Formula; Case; Theory; Remark; d_min(Al–O) [angstrom]; Maximum Al–O bond length [angstrom]
bare α-Al2O3(0001); "surface Al atom (bonded to 5 O; 1.5 Å below the adsorbate-free surface's top heavy atom) beside reacted SiI4 (split into I3Si (on Al and O) and I (on Al)), coverage 0.73 per nm²"; r2SCAN+rVV10; other products may be lower; 1.79; 1.89